formula  space group  system  experiment  method  result
(11-20)-oriented hcp Pt surface  -  slab thickness = 4.1 Å  Pt (fcc, Fm-3m): work function 5.65 eV (polycrystal)  DFT-PBE  workfunction 5.28 eV
triclinic Al3Ga3PN5  P1  -  -  DFT-PBEsol  cell length a 5.614 Å; b 5.627 Å; c 5.640 Å